DFT results

Formula & Space group & Case & Method & Remark & Result \\
\hline
3R-TaSe2 & R3m & Bi substituting for Ta, 25% Bi & r²SCAN & - & average DOS within approximately ±0.4 eV of the Fermi level 0.299 states/eV per atom \\
Ca4Cu intermetallic & P-1 & neutral missing Ca atom (V_Ca) (10-fold site), 30-atom cell, Cu-rich & r²SCAN & doubtful: a label or description may not fit the structure that was computed & formation energy E_f 0.7 eV \\
Cs3MoO3F3 & R3 & - & TM & - & computed max. energy gap near EF 4.230 eV; computed occupied-unoccupied gap 4.230 eV \\
Ba & - & (0001) surface slab, about 14 Å thick & PBEsol+SOC & - & workfunction 2.4 eV \\
beryllium zinc sulfide BeZnS2 & P-4m2 & substitutional P on the S site (P_S), 1 in 16 & r²SCAN+D3(BJ)-ATM & - & substitution energy 2.9 eV \\
hafnium titanium iodide HfTiI6 & P-31m & - & rVV10 & - & average DOS within approximately ±0.4 eV of the Fermi level 0.502 states/eV per atom; spin polarization around the Fermi energy 60.24 %; largest local spin magnetic moment μ_spin 0.774 Bohr magnetons \\
Ru4Ir4Ni intermetallic & I4/mmm & (001) surface plane, 7.5 Å film & BEEF-vdW & - & average DOS within approximately ±0.2 eV of the Fermi level 1.264 states/eV per atom \\
BaSr2Cu & R-3m & (11-20) surface, 6.5 Å film & SevenNet-l3i5 (machine-learned potential) & - & γ_surf 0.2 J m-2 \\
Ti6CoCu intermetallic & I4/mmm & - & GGA-PBEsol & - & volume per atom 15 Å^3/atom \\
strontium uranium copper sulfide Sr2UCu2S5 & C2/m & (010) surface plane, 3.9 Å film & HSE & - & largest local spin magnetic moment μ_spin 1.822 Bohr magnetons \\
KLiBr2 & Cmcm & (010) surface, 7.2 Å film & r²SCAN & - & γ_surf 0.2 J m-2 \\
C14 TiCr2 & - & substitutional Si on the Cr site (Si_Cr) (6-fold site), 1 in 24 & r²SCAN & - & a 4.825 Å; unit cell dimension c 7.878 Å; average bond length at the dopant site (6 nearest neighbors) 2.457 Å; volumetric strain based on volume per atom -0.022 % \\
Co3PdNi3 intermetallic & R3 & neutral missing Pd atom (V_Pd), 28-atom cell & PBEsol+DMFT & - & max. long-lived d moment (PM state) 1.330 Bohr magnetons; maximum short-time (τ = 0) d-shell moment 1.786 Bohr magnetons \\
MgIrAgIn intermetallic & F-43m & - & GGA-PBEsol & - & enthalpy of formation -0.2 eV per atom \\
V4AuSiC2(11-20) & P-6m2 & 7.3 Å film & r²SCAN & - & γ_surf 2.7 J m-2 \\
Ta3Ru4Al intermetallic & P4/mmm & (110) surface plane, 4.3 Å film & r²SCAN & - & workfunction 4.5 eV \\
SrCaSn intermetallic & F-43m & (110) surface plane, 13.6 Å film & HSE & - & computed direct band gap 0.828 eV \\
Hf4MoPd intermetallic & P4/mmm & substitutional Y on the Hf site (Y_Hf) (next to 9 Hf, 1 Mo and 4 Pd), 1 in 16 & GGA-PBEsol & - & average DOS within approximately ±0.4 eV of the Fermi level 1.169 states/eV per atom \\
PtPdNi6 & Pmm2 & - & GGA-PBEsol & - & net magnetization 0.6 μ_B/atom \\
Zn5S2SeTe2(11-20) & R3m & 6.0 Å film & HISS+SOC & doubtful: it includes the strain energy of another functional's geometry & γ_surf 0.3 J m-2 \\
β-KP2SbSe6 & P2_1 & neutral Se-on-Sb antisite defect (Se_Sb), 40-atom cell & HSE & - & computed max. energy gap near EF 1.269 eV; computed occupied-unoccupied gap 1.085 eV; net spin magnetic moment per cell 1 Bohr magnetons; largest local spin magnetic moment μ_spin 0.268 Bohr magnetons \\
Cd6S5Se & Pmmm & - & HSE & - & computed max. energy gap near EF 0.899 eV; computed occupied-unoccupied gap 0.899 eV \\
barium silicide BaSi2 & P4_332 & substitutional Cr on the Si site (Cr_Si), 1 in 16 & r²SCAN & - & a 6.766 Å; average bond length at the dopant site (3 nearest neighbors) 2.521 Å; volumetric strain based on volume per atom 1.127 % \\
RbMgSbBr6 & P312 & substitutional Te on the Br site (Te_Br), 5.56% Te & GGA-PBEsol & - & net spin magnetic moment per cell 1 Bohr magnetons; largest local spin magnetic moment μ_spin 0.451 Bohr magnetons \\